First-principles data

RPBE on rescaled r²SCAN geometries predicts that a free-standing [010] nanowire (d = 0.47 nm) of IrSi (space group Pnma) (4 atoms per repeat, as Ir2Si2, 300 K, current along the wire) (remark: not checked against measurements) has a ballistic conductance of 1.41 G₀, a G_ballistic/A of 0.615 ×10¹⁵ S/m², a bulk-normalized ballistic conductance per area of 0.910 and a (σ/τ)/(σ/τ)_bulk at equal constant τ of 1.49.
B2GP-PLYP-D3(BJ)//ωB97X-D3(BJ) predicts that the gas-phase dissociative electron attachment e⁻ + GeEt2Cl2 → GeEt2Cl + Cl⁻ (remark: not checked against measurements) has a thermochemical threshold at 0 K of 0.78 eV.
scalar-relativistic ωB97M-V gives an isolated pair of neutral Al and Re atoms (lowest electronic state found, classical scattering by the repulsive part of the potential, by centre-of-mass energy) (remark: not checked against measurements) a MTCS at 100 eV of 3.90 Å², a MTCS at 300 eV of 2.36 Å², a MTCS at 1000 eV of 1.22 Å² and a MTCS at 3000 eV of 0.616 Å².
RPBE//rev-vdW-DF2 gives the reaction Si(CH3)(OC(CH3)(CHC(CH3)(O)))* → acac* + SiCH3* on Ni(111) (acac: acetylacetonate) (remark: the saddle has no imaginary mode on a rigid slab) a reaction barrier measured from the adsorbed reactant of 0.68 eV.
B3LYP-D4/C-PCM predicts that the intermediate in the aqueous cleavage of the Ga-N bond of [Ga(OH)3-NH2]⁻ (a cluster model of GaN in an alkali) by HF (3 further explicit waters, etchant at 1 mol/L, a path on which the metal first binds the new group; at this point: with the bond whole and a new group other than water on the metal) has an internuclear distance of the scissile Ga–N bond to the leaving group of 2.123 Å, an internuclear separation R(Ga–F) of the new bond of 1.978 Å and a ∠(new ligand–central atom–leaving group) of 177 degrees.
RPBE + Boltzmann transport predicts that LiRuGa₂ (space group Fm3̄m) (remark: the same calculation in r2SCAN missed its lab check) has a carrier mean free path of the electrons at 295 K, as the ρλ product over the electron-phonon resistivity of 4.31 nm and a current-weighted average mean free path of electrons at 295 K of 4.68 nm.
transition-state theory on rev-vdW-DF2//r²SCAN+rVV10 gives MoF6 adsorbed on bare Co(0001) slab (0.84 nm² cell, gas at 10 Pa) (remark: this method missed its lab check on desorption) a log10(θ) at adsorption-desorption equilibrium for the intact molecule, 250 °C, reactions ignored of -0.7.
rev-vdW-DF2//r²SCAN+rVV10 predicts that the etch reaction ZrF4(s) + 2 THF(g) → ZrF4(THF)2(g) of ZrF₄ bulk phase (space group C2/c) (remark: only r2SCAN+rVV10 has a lab check's verdict) has a net reaction energy per atom removed of 0.24 eV.
HSE06 predicts that O-deficient site (V_O) with added H close to the a-HfO₂/a-InGa₃Zn₂O₈ interface (2.0 Å into the amorphous HfO2 from interface 1) (remark: one site in one model; one charge is only metastable; the passivant doesn't stay bonded at the defect; includes a wider rearrangement of the stack; this method missed its lab check) has a (+3/+1) charge transition level above the VBM of amorphous InGa₃Zn₂O₈ of 4.08 eV.
r²SCAN+rVV10 gives MoCl5 adsorbed on a full inhibitor layer of imidazole (bound by imidazole → C3H3N2* + ½ H2; 5.9 per nm²) on bare Mo(110) slab (1.54 nm² cell) (remark: not checked against measurements; the adsorbed precursor is ionized, so this holds only at about one per cell) an adsorption energy of the intact molecule, negative when bound of -3.98 eV.
ωB97M-V/C-PCM//B3LYP-D4 predicts that the aqueous Si–Ge cleavage reaction between HF₂⁻ and Si(OSiH₃)(GeH₃)₂-GeH₃ (a molecular model of SiGe with a native oxide overlayer) (3 further explicit waters, etchant at 1 mol/L, associative path) (remark: this method missed its lab check; the change with temperature is unreliable; rough, as its top isn't a saddle; ωB97M-V's barriers for Ge and SiGe are far above those from measured etch rates) has a log10 of the Eyring rate constant per bond (s⁻¹) at 80 °C and 1 M etchant of 2.0.
DD-r²SCAN gives an Au substitutional on Si in 4H-SiC (on the hexagonal site of Si, net spin 2 μB at charge +1 and 3 μB at charge 0) an E(+/0) - E_VBM of 0.59 eV and an E_CBM - E(+/0) of 2.92 eV.
r²SCAN+rVV10 predicts that ScCp3 adsorbed on bare Cu(111) (coverage 1.14 per nm², intact) (remark: partly dissociated, with a bond stretched by over 18%) has a net Bader charge of the adsorbate of -0.02 e and a ΔΦ of -1.60 eV.
LDA predicts that aluminum-doped monoclinic Hf₀.₅Zr₀.₅O₂, S.G. P21/c, 6.25% cation-site doping, O-site vacancies 1.56% compensating and 3.12% uncompensated (stress-free, one quasi-random Hf15Zr15Al2O61 cell) (remark: not checked against measurements) has an energy above the polar orthorhombic phase (Pca2_1) of -10.2 meV per formula unit.
PBEsol ΔSCF on r²SCAN+rVV10 geometries gives a Si atom (bonded to H and 3 N) of intact adsorbed SiH(NMe2)3 on a-Al₂O₃ (7.2 OH/nm²) (coverage 0.90 per nm²) (remark: its lab check passed, but had no case like this; one small patch, and a learned potential made the glass; the surface is metastable, as it has a lower form) a Si 2p3/2 core-electron binding energy (CEBE) from the adsorbate-free substrate's vacuum level on a scale anchored to one measured line of 106.91 eV.
LDA predicts that Ca-Ti co-doped wurtzite AlN with 8.33% Ca and 8.33% Ti on the cation sites ((0001) film at +2% biaxial strain, one quasi-random Al40Ca4Ti4N48 cell) (remark: the same calculation in r2SCAN+rVV10 missed its lab check) has an electromechanical coupling coefficient k_t² of 18.8 %.
HSE06 (partly with r²SCAN force constants) + T-matrix and Boltzmann transport gives a Ba substitutional on Ga in wurtzite GaN (space group P6₃mc) (charge -1, no free-carrier scattering, 1e20 defects/cm³, averaged over directions) (remark: the same calculation in r2SCAN missed its lab check on dopants that give free carriers; the defect's scattering is probably a little low; from a small supercell, whose images affect the defect strongly) a lattice thermal conductivity (T = 300 K, boundary mean free path Λb = 20 nm) of 15.6 W m⁻¹ K⁻¹, a lattice thermal conductivity (T = 300 K, boundary mean free path Λb = 100 nm) of 31.4 W m⁻¹ K⁻¹ and a lattice thermal conductivity (T = 300 K, boundary mean free path Λb = 1000 nm) of 49.5 W m⁻¹ K⁻¹.
rev-vdW-DF2 predicts that Ti(N(CH3)2)4 adsorbed on Si-terminated C49-TiSi2(021) (axes a < c < b) (remark: this method missed its lab check on binding energies) has a harmonic Gibbs free energy of adsorption at 10 Pa and 200 °C of 0.24 eV, a harmonic Gibbs free energy of adsorption at 10 Pa and 300 °C of 0.63 eV and a harmonic Gibbs free energy of adsorption at 10 Pa and 400 °C of 1.02 eV.
HSE06 on r²SCAN geometries gives an O atom (neighbours Zn at 1.96 Å (which has 4 O), Zn at 2.02 Å (4 O), In at 2.12 Å (3 O), Zn at 2.13 Å (4 O); 3.42 Å from the defect) at an O vacancy (charge +1; the missing O was bonded to 1 In, 1 Ga and 1 Zn; nearest metals In at 1.8 Å, Zn at 2.0 Å, Ga at 2.8 Å, In at 3.6 Å and Zn at 4.0 Å) in amorphous InGaZnO4 of low density (4.75 g/cm³) (remark: not checked against measurements; a learned potential made the glass; this form is never the stable one in HSE06) an isotropic ¹⁷O hyperfine constant a_iso of -55.7 MHz, a principal ¹⁷O hyperfine coupling constant of smallest magnitude of -36.4 MHz, an intermediate-magnitude principal component of the oxygen-17 hyperfine interaction of -36.8 MHz and a principal ¹⁷O HFCC (largest in magnitude) of -93.8 MHz.
transition-state theory on r²SCAN+rVV10 gives the reaction O-H* + MoOF4 → O-MoOF3* + HF on TiN(111), with a full layer of O in the places of the next N, and H on one O in three (0.93 nm² cell, gas at 10 Pa) (remark: this method missed its lab check on sticking probabilities; crowded by its periodic images; the adsorbed molecule is an ion; with estimated vibrations) a log10 of the site-normalised net rate (s⁻¹) at 150 °C, parallel reactions not considered of 4.3, a log10 of the site-normalised net rate (s⁻¹) at 250 °C, parallel reactions not considered of 4.2, a log10 of the site-normalised net rate (s⁻¹) at 350 °C, parallel reactions not considered of 4.2 and a log10 of the site-normalised net rate (s⁻¹) at 450 °C, parallel reactions not considered of 4.2.
r²SCAN+rVV10 predicts that the reaction OH* + BuPO3H2 → O2P(OH)Bu* + H2O (BuPO3H2 = butylphosphonic acid) on a-SiO₂ (4.1 OH/nm²) (1.45 nm² cell) (remark: one patch of a glass that a learned potential made; the slab has a lower form) has a d(Si–O) of the new bond in the product of 1.64 Å.
ωB97M-V//ωB97X-D3(BJ) predicts that the gas-phase dissociative electron attachment e⁻ + Zn(NiPr2) → Zn + NiPr2⁻ (remark: not checked against measurements) has a thermochemical threshold at 0 K of -0.29 eV.
transition-state theory on r²SCAN+rVV10 (no better than guessing on published processes) gives the initial uptake of bis(cyclopentadienyl)dimethylhafnium with no inhibitor on TiN(111) bearing a full monolayer of O on the next N sites, one third of them capped with H, vs. amorphous SiO₂ at 4.1 OH/nm² (precursor at 10 Pa) (remark: this method missed its lab check on sticking probabilities; first steps on ideal surfaces, not a film's selectivity; one patch of a glass that a learned potential made; the slab has a lower form; this approach missed its lab check on selectivity; uptake on oxidised TiN may be too high) a decades of uptake selectivity, oxidised TiN over SiO₂, at 150 °C of -2.7, a decades of uptake selectivity, oxidised TiN over SiO₂, at 250 °C of -3.2 and a decades of uptake selectivity, oxidised TiN over SiO₂, at 350 °C of -3.2.
rev-vdW-DF2 gives MoCp adsorbed on Si-terminated hexagonal MoSi2(10-11) (remark: this method missed its lab check) a ΔEf (vs. Mo(s), CH₄(g), H₂(g)) of 4.26 eV.
RPBE + Boltzmann transport gives tetragonal W₅Si₃ (remark: the same calculation in r2SCAN missed its lab check; the mean free path is too short for Boltzmann transport to be reliable) a phonon-limited electrical resistivity along a at 373 K of 67.6 μΩ-cm, a phonon-limited electrical resistivity along c at 373 K of 81.9 μΩ-cm and an orientationally averaged phonon-limited resistivity at 373 K of 71.8 μΩ-cm.
r²SCAN ΔSCF on r²SCAN+rVV10 geometries predicts that a surface Al atom (bonded to 4 N, and to Al of the adsorbate; 1.0 Å below the adsorbate-free surface's top heavy atom) beside reacted AlMe2Cl (split into CH3AlCl (on Al and N) and CH3 (on Al)) on bare AlN(10-10) (coverage 1.08 per nm²) (remark: its lab check passed, but had no case like this; its calibration, in a metal, may not carry over; other products may be lower) has an Al 2p3/2 core-electron binding energy (CEBE) from the adsorbate-free substrate's vacuum level on a scale anchored to one measured line of 77.70 eV.
r²SCAN+rVV10 predicts that polar orthorhombic (Pca21) Hf0.5Zr0.5O2 with La on 6.25% of the cation sites and compensating vacancies on 1.56% of the O sites (stress-free, one quasi-random Hf15Zr15La2O63 cell) has a cell volume normalized per cation site of 34.17 Å^3 and an average polar anion displacement relative to the fluorite structure of 0.277 Å.
HSE06 on r²SCAN+rVV10 geometries predicts that Gd-for-Hf substitution at the (010)-plane 180° ferroelectric domain wall in o-phase (Pca2_1) HfO₂ (with the tetragonal pattern kept and the polar layers in register, charge -1, defect at (0, 0, 0) of the non-polar parent's cell, one defect per 53 Å² of wall, wall moving with oxygen staying in its cation tetrahedron) (remark: not checked against measurements) has a total barrier to moving the same area of domain wall with no defect present of 0.254 eV.
rev-vdW-DF2 gives the reaction RhF6* + H* → RhF5* + HF* on Al/Rh-terminated RhAl(110) (remark: this method missed its lab check; the surface itself rearranges; only an estimate, as no saddle converged; the top lies below the separated reactants or products) an activation barrier with respect to the separately adsorbed reactants of -0.87 eV.
r²SCAN on r²SCAN+rVV10 geometries gives the reaction Si-O + H2O → Si-OH + H-O of one molecule with one Si-O bond in amorphous phase of MgSiO₃ (at one 1.55 Å bond picked for a low transition state, with the attacked Si bonded to 4 O, and the leaving O to 1 Si and 1 Mg at an angle of 151° to the bond) (remark: barely checked against measurements; a learned potential made the glass; other bonds change too; probably about 0.2 eV too low, to judge by coupled cluster on molecules; the search is unsure in glasses with a metal; includes the molecule's move from another atom, where it may react more easily; the attacked bond doesn't fully break) an Ea (from the molecule's lowest state next to the bond) of 0.48 eV.
r²SCAN+rVV10 gives H₂O on Si(100)(2×1) with a single NH₂ and a single H on each dimer, the NH₂ groups aligned on one side of the row (coverage 0.85 per nm², intact) (remark: not checked against measurements) an adsorption energy E_ads (negative = exothermic) of -0.55 eV.
r²SCAN-D4//PBE0-D3(BJ) gives the gas-phase reaction VI → V + I (remark: a ground state's spin is unsure) an enthalpy of bond dissociation at 298 K of 346.4 kJ/mol.